First-principles data

| formula | space group | theory | computed band gap [eV] |
|---|---|---|---|
| luzonite-type InGa3P4 | P-43m | GGA-PBEsol | 1.16 |